r²SCAN predicts that triclinic AuInSn (space group P-1) has a formation energy of -0.12 eV/atom.
r²SCAN+U gives orthorhombic cobalt tellurite (space group Pnma) a formation energy of -1.21 eV/atom.
r²SCAN gives Fe3Sn2 (space group Pnma) a formation energy of 0.09 eV/atom.
r²SCAN+rVV10 gives Fr4HgBi2 (space group R-3m) a formation energy of -0.48 eV/atom.
r²SCAN predicts that Ac2CrTeO8 (space group P-1) has a formation energy of -2.50 eV/atom.
r²SCAN predicts that Fe3Rh2Ir4 (space group C2/m) has a formation energy of -0.09 eV/atom.
r²SCAN+rVV10 gives tetragonal Ba2Eu2SbAsO (space group I4mm) a formation energy of -1.91 eV/atom.
r²SCAN+rVV10 gives monoclinic Rb3K2TlBr6 (space group C2/m) a formation energy of -1.80 eV/atom.
r²SCAN gives orthorhombic BaPd4P2 (space group Cmmm) a formation energy of -0.74 eV/atom.
r²SCAN+rVV10 gives C16H14IN5 (space group P21) a formation energy of 0.05 eV/atom.
r²SCAN predicts that orthorhombic NiCu3 (space group Pmmn) has a formation energy of 0.04 eV/atom.
r²SCAN predicts that trigonal LiYbGaF6 (space group P-31c) has a formation energy of -3.36 eV/atom.